DFT-r2SCAN predicts that thortveitite-type cadmium pyrovanadate has a density of 4.71 g/cm³, an energy above competing phases of -41 meV/atom and a cohesive energy of 5.02 eV/atom.
r²SCAN+rVV10 gives Tl2TeCl6 (Fm-3m) a magnetic moment of 0.0 μB/atom.
r²SCAN+rVV10 gives LaRh (No. 221) a formation energy of -0.6 eV/atom. In experiments on LaRh (Cmcm), the formation enthalpy is -113 kJ/mol, or -0.584 eV/atom (298 K, high temperature calorimetry).
r²SCAN (Freysoldt) gives Sn–vacancy complex in HfO₂ with the vacancy on an adjacent fourfold site at Δμ(O) = −3 eV a depth of the first electron of 2.25 eV, a relaxation energy of the first electron of 1.58 eV and a correlation energy U of -0.518 eV.